Ga4 Pt1 Y1 (No. 11) / r2SCAN+SOC / density of states within about 0.4 eV of the Fermi level 0.250 states/eV per atom
Ni3Ga7 (Im-3m), neutral Ga vacancy (7-fold site), 40-atom cell / HSE12s / density of states within about 0.4 eV of the Fermi level 0.240 states/eV per atom
PtAl3 (Pnma) / PBEsol (remark: doubtful) / density of states within about 0.4 eV of the Fermi level 0.242 states/eV per atom
Mn7 O12 Y1 (No. 204), neutral vacancy on the O sublattice, simulation box of 40 atoms / r2SCAN (remark: not the ground state) / density of states within about 0.4 eV of the Fermi level 0.180 states/eV per atom / spin polarisation near the Fermi level 89.12 % / net spin moment of the cell 56 μB / largest spin moment on one atom 4.029 μB
C1 Sn1 Y2 (No. 166), neutral H interstitial, simulation box of 28 atoms / PBEsol / density of states within about 0.4 eV of the Fermi level 0.352 states/eV per atom
Ga2 Mn1 O8 Sb1 (No. 65), neutral vacancy on the O sublattice (next to 2 Ga and 1 Sb), simulation box of 24 atoms / BEEF-vdW / density of states within about 0.4 eV of the Fermi level 0.023 states/eV per atom / spin polarisation near the Fermi level 15.19 % / net spin moment of the cell 6 μB / largest spin moment on one atom 2.737 μB
Al6 Ir1 La1 (No. 123), Zr substitutional on La, sublattice concentration 1/4 / PBEsol / density of states within about 0.4 eV of the Fermi level 0.339 states/eV per atom
Ga1 Sr1 Zn3 (No. 107), Sn substitutional on Ga, sublattice concentration 1/5 / r2SCAN / density of states within about 0.4 eV of the Fermi level 0.394 states/eV per atom
Hf3Zr4TiN8 (R-3m) / HSE06 / density of states within about 0.4 eV of the Fermi level 0.283 states/eV per atom
Mo2 Re2 S5 Se3 (No. 6) / r2SCAN+D3(BJ) / density of states within about 0.4 eV of the Fermi level 0.399 states/eV per atom
Cu1 Ni1 Ru1 (No. 156), Ir substitutional on Ru, sublattice concentration 1/9 / HISS / density of states within about 0.4 eV of the Fermi level 0.626 states/eV per atom
A15 V₃Sn / SCAN+rVV10 / density of states within about 0.4 eV of the Fermi level 1.243 states/eV per atom